Simulation summary

PtNi2Ge4 (space group R-3m, no. 166) | DFT-r2SCAN | volume 15 Å³/atom
Ta2Ir (space group I4/mmm) | r2SCAN+D3(BJ)+SOC | volume 17 Å³/atom
CdCo3Al2 (space group P4/mmm, no. 123) | DFT-PBEsol | volume 12 Å³/atom
alpha-ThSi2-type lanthanum disilicide | PBEsol+U | volume 21 Å³/atom